Within PBEsol, the Mo-Co-Cu compound MoCo4Cu in No. 97 is found to have an enthalpy of formation of 0.52 eV/atom. the Ir-Ga-Al compound Ir6GaAl5 in No. 65 was studied in AM05 (remark: doubtful: it includes the strain energy of another functional's geometry), where its enthalpy of formation equals -0.84 eV/atom. Within HSE06, WHf2Si2Ge in No. 65 is found to have an enthalpy of formation of -0.24 eV/atom. Within HSE06, manganese iron selenide (MnFe3Se4) in No. 111 (remark: doubtful) is found to have an enthalpy of formation of -0.71 eV/atom. Within LAK, the Sc-Hf-Sn compound ScHfSn in No. 129 (remark: doubtful: it includes the strain energy of another functional's geometry) is found to have an enthalpy of formation of -0.41 eV/atom. Within HSE06, sodium silver tin telluride (NaAg3SnTe4) in No. 215 (remark: doubtful: it includes the strain energy of another functional's geometry) is found to have an enthalpy of formation of -0.24 eV/atom. Within RPA@r2SCAN, titanium vanadium germanide (TiVGe) in No. 139 is found to have an enthalpy of formation of -0.60 eV/atom. the Pd-Cu-In compound PdCuIn in No. 187 was studied in r2SCAN+rVV10 (remark: doubtful: it includes the strain energy of another functional's geometry), where its enthalpy of formation equals -0.27 eV/atom.